When F* on Al/Cu-terminated η2-CuAl(001) (b < c < a) (lateral cell area: 1.23 nm²) is calculated with optB88-vdW//rev-vdW-DF2 (remark: not checked against measurements; the surface itself rearranges; may be far too high, as forms that rebuild the surface were set aside), the mean formation energy per adsorbate at 8.1 per nm², against F2(g) is -4.48 eV.